Simulation summary

Q: What does optB88-vdW//rev-vdW-DF2 give for the reaction Si2H6* → 2 SiH3* on Rh(111) precovered with 1.3 hfac per nm² (1.57 nm² cell, hfac: hexafluoroacetylacetonate) (remark: not checked against measurements; it may split as it lands)?
A: The reaction energy (each species adsorbed separately) is -4.23 eV.